Computed values

Al2Sc [Fd-3m], oxygen–vacancy defect pair (O_i–V_Sc) | PBEsol + defect scattering theory (remark: not checked against measurements) | dilute-limit defect resistivity per at.%: 45.7 μΩ cm per at.%
Ga2O3 with an amorphous structure, Ga atom (bonded to 5 O at 1.83 to 2.17 Å), pristine, quenched model 8 | r2SCAN with semicore states (remark: such values missed their lab check; a learned potential made the glass; the sign means little, as η is near 1) | ⁷¹Ga NMR quadrupolar coupling parameter C_Q: -20.8 MHz
rock-salt MgO, boron substitutional on magnesium (BMg), μ_tot(q = +1) = 0 μB, μ_tot(q = 0) = 1 μB | HISS (remark: from an extrapolated curve; such values missed their lab check) | relaxation energy in charge state 0, from the equilibrium geometry of charge state +1: 2.05 eV | HR factor, q = 0, starting at the q = +1 geometry: 25
clean (0001) surface of hexagonal La2O3, Mo atom (bonded to 2 O and 2 Cl, and to O of the surface) of intact adsorbed MoO2Cl2, surface coverage 0.83 nm⁻² | r2SCAN on r2SCAN+rVV10 geometries (remark: a little less sure, as it converged slowly) | Bader charge on Mo in the core-hole state, including the charge of the hole: 2.19 e | Bader electron gain ΔN of the adsorbate in response to core ionization (overestimates the transferred charge): 0.40
amorphous ZnSnO3, reaction Sn-O + H2O → Sn-OH + H-O of one molecule with one Sn-O bond, at one 2.15 Å bond picked for a low transition state, with the attacked Sn bonded to 6 O, and the leaving O to 2 Sn and 1 Zn at angles of 102° and 103° to the bond, at the transition state | r2SCAN+rVV10 (remark: a learned potential made the glass; other bonds change too; the attacked bond doesn't fully break) | imaginary frequency (rest of the glass fixed): 796 1/cm | distance between the attacked Sn and the leaving O: 2.35 Å | distance between the attacked Sn and the O of the molecule: 2.02 Å | r(O_mol···H_transferred): 1.25 Å | distance between the leaving-group oxygen and the transferring hydrogen: 1.19 Å
Ge [Fd-3m], periodically ordered alloy containing 1 As_Ge per 16 Ge lattice sites, cell formula Ge15As, SG F-43m, charge 0, tensile axis [111], other σ_ij = 0 | r²SCAN | transverse strain perpendicular to the loading direction and to [1-10] at 1% tensile strain: -0.2 % | transverse strain perpendicular to the loading direction and to [1-10] at 2.5% tensile strain: -0.5 % | transverse strain perpendicular to the loading direction and to [1-10] at 5% tensile strain: -1.0 % | transverse strain perpendicular to the loading direction and to [1-10] at 7.5% tensile strain: -1.2 % | transverse strain perpendicular to the loading direction and to [1-10] at 10% tensile strain: -1.5 % | transverse strain perpendicular to the loading direction and to [1-10] at 12.5% tensile strain: -1.7 %
Zr-doped MgZnO2 (Pmc2₁), 6.25% Zr_Mg, 1.3×10²¹ cm⁻³, ordered alloy phase, periodic dopants in the neutral charge state, undoped r2SCAN lattice vectors, spin-orbit effects omitted | HSE06 on r2SCAN geometries (remark: not checked against measurements) | E_F − E_C: 1.629 eV
Mg-Mo co-doped h-BN-like AlN (37.5% Mg, 12.5% Mo of cation sites), constrained to be planar, zero external stress, random alloy modelled by one Al24Mg18Mo6N48 SQS | r²SCAN (remark: not checked against measurements) | lattice constant a: 3.413 Å | c-axis lattice parameter: 4.298 Å
single Pd adatom at an A step (with a square microfacet) of Zn(0001) | transition-state theory on r2SCAN+rVV10 (remark: this method missed its lab check on barriers; a lower route may have been missed; the adatom is metastable, as it's lower once it enters or rearranges the surface; the prefactor is assumed, and may be tenfold off) | ledge-diffusion hop rate per path along the step bottom at 25 °C: 6.4e+08 s⁻¹ | ledge-diffusion hop rate per path along the step bottom at 100 °C: 5e+09 s⁻¹ | ledge-diffusion hop rate per path along the step bottom at 250 °C: 5.8e+10 s⁻¹ | ledge-diffusion hop rate per path along the step bottom at 400 °C: 2.4e+11 s⁻¹
otherwise clean GaSb(110), reaction AsHC(CH3)3* → AsH* + H* + CH2C(CH3)2(g) (β-hydride elimination; the group's β H atom goes to a surface Sb atom that is three or more bonds from its site) at two bonded surface atoms (Ga-AsHC(CH3)3 and Sb-H), 1.58 nm² cell | RPBE//r2SCAN+rVV10 (remark: not checked against measurements) | energy change of reaction, final state = separated products: 1.62 eV
SiMe3(NMe2) adsorbed on fluorinated monoclinic ZrO2(001), with 7.5 bridging F per nm², molecular adsorption, coverage 0.93 nm⁻² | rev-vdW-DF2//r2SCAN+rVV10 (remark: not checked against measurements) | adsorption energy, defined as E(adsorbate/surface) − E(surface) − E(free adsorbate): -1.01 eV
amorphous-phase La2Hf2O7, reaction Hf-O + H2 → Hf-H + H-O of one molecule with one Hf-O bond, at one 1.98 Å bond of the attacked HfO6 unit, selected for low transition-state energy, the leaving O bound to 1 Hf and 2 La at 106° and 128° from the bond | PBE0-D3(BJ) on r2SCAN+rVV10 geometries (remark: a learned potential made the glass; the attacked bond doesn't fully break) | calculated transition-state band gap at Γ: 5.36 eV | calculated Γ-point electronic gap of the cell in the reaction's final state: 5.83 eV
α-Al2O3 [R-3c], Re on Al's site, charge +2, spin 1, about C1 symmetry, nucleus: O with 1 Re at 1.90 Å and 3 Al at 1.90 to 2.11 Å, 1.9 Å from the atom with the most spin | HSE | ¹⁷O principal hyperfine coupling constant (smallest in magnitude): 4.99 MHz | oxygen-17 hyperfine interaction tensor eigenvalue with the middle absolute value: 5.78 MHz | principal component of A(¹⁷O) with the largest absolute value: -13.7 MHz | core-polarization contribution to the ¹⁷O isotropic hyperfine coupling constant: 4.21 MHz
gas-phase reaction Sn(CH3)4 + N2H4 → Sn(NH2NH)(CH3)3 + CH4 | transition-state theory with Eckart tunneling on CCSD(T)//ωB97X-D3(BJ) (remark: the same calculation in ωB97M-V missed its lab check on rates; its basis overbinds saddles with such heavy atoms, so the barrier is probably too low) | decadic logarithm of the reaction rate constant in cm³ per molecule per second at 100 °C in the high-pressure limit: -36.7 | decadic logarithm of the reaction rate constant in cm³ per molecule per second at 200 °C in the high-pressure limit: -31.8 | decadic logarithm of the reaction rate constant in cm³ per molecule per second at 300 °C in the high-pressure limit: -28.5 | decadic logarithm of the reaction rate constant in cm³ per molecule per second at 400 °C in the high-pressure limit: -26.2
amorphous In-Ga-Zn oxide (In:Ga:Zn = 5:1:6), Zn atom (bonded to 4 O; 2.47 Å from the defect) at interstitial H (charge +1; as a hydroxyl; nearest metals Zn at 2.5 Å, Zn at 2.5 Å, Zn at 2.5 Å, Zn at 2.6 Å and Zn at 2.8 Å) | LAK on r2SCAN geometries (remark: such values missed their lab check; a learned potential made the glass; includes a lasting rearrangement of the glass) | ⁶⁷Zn quadrupole coupling constant (C_Q): 18.5 MHz
clean (-111) face of HfO2 in the monoclinic phase, Cl atom (in Cl2Si; bonded to Si) of the adsorbed product of the step SiCl3* → SiCl2* + Cl* (earlier: Si2Cl6 dissociates at its bond to SiCl3; SiCl3 = trichlorosilyl), surface coverage 0.76 nm⁻² | r2SCAN ΔSCF on r2SCAN+rVV10 geometries (remark: not checked against measurements; the product may have lower forms) | Cl 2p3/2 BE shift (reference: Cl attached to Si in Si2Cl6 vapor): -1.15 eV | Cl 2p3/2 binding-energy shift excluding final-state relaxation, relative to Cl bound to Si in gaseous Si2Cl6: -0.32 eV | final-state contribution to the Cl 2p3/2 core-level shift relative to Cl bonded to Si in gas-phase Si2Cl6: -0.83 eV